Calculated properties

r²SCAN predicts that Sc3Cu2Ga3 in Cmcm, no. 63 has a formation energy from the elements of -0.57 eV per atom.

r²SCAN predicts that Pd2Ag6Au3 in P-1, no. 2 has a formation energy from the elements of -0.10 eV per atom.

r²SCAN gives ZrVFe in Amm2, no. 38 a formation energy from the elements of -0.10 eV per atom.

r²SCAN gives Sb2P5O16 in Pc a formation energy from the elements of -2.03 eV per atom.

r²SCAN gives Hf3V2Ga6 in Pmmn, no. 59 a formation energy from the elements of -0.49 eV per atom.

r²SCAN predicts that W6Mo in R-3, no. 148 has a formation energy from the elements of 0.00 eV per atom.

r²SCAN gives Zr4CoCu in P4/mcc a formation energy from the elements of -0.14 eV per atom.

r²SCAN predicts that Ca2La2Rh in P4/mmm has a formation energy from the elements of -0.33 eV per atom.

r²SCAN gives CaPdSn2 in Cmcm, no. 63 a formation energy from the elements of -0.69 eV per atom.

r2SCAN+rVV10 predicts that Cs2Pb2Te3 in C2/c has a formation energy from the elements of -0.84 eV per atom.

r²SCAN predicts that Ca2W2N5 in C2/m has a formation energy from the elements of -0.94 eV per atom.

r2SCAN+U predicts that CaBiFe2O6 in R3, no. 146 has a formation energy from the elements of -1.87 eV per atom.